Calculated properties

gas-phase insertion reaction of SiCl2 with InF3 giving In(SiCl2F)F2; ωB97X-D3(BJ); Hirshfeld charge on the In in the product: 0.69 e; Hirshfeld charge on the Si in the product: 0.32 e